Calculated properties

formula	space group	functional	enthalpy of formation [eV atom⁻¹]
Al$_2$Ga$_5$As$_3$Sb$_4$	R3m	PET-OMat-S (machine-learned potential)	-0.2
Hf$_3$CN$_2$	P-3m1	DFT-LDA	-1.8